| Crystal | Case | Theory | Remark | Barrier to hop into a neighbouring Ni vacancy [eV] |
|---|---|---|---|---|
| Ni-site Ta in amorphous Ni$_{50}$Ta$_{50}$ | averaged over sites | RPBE on r2SCAN geometries | not checked against measurements; a learned potential made the glass; some hops end in hardly any well; only 1 site gave a value; sites were chosen for an easy hop of the host's atom | 2.74 |